Simulation summary

hcp magnesium metal
functional: r2SCAN
shear modulus: 22 GPa
Young's modulus: 55 GPa
measured: shear modulus 17 GPa (approximate engineering value), Young's modulus 45 GPa (hcp, 298 K)

hexagonal tantalum digermanide (TaGe2) (#180)
functional: r2SCAN
phonon-limited resistivity at 300 K: 44.4 μΩ cm
measured: resistivity 35 μΩ cm (CrSi2 type, 298 K)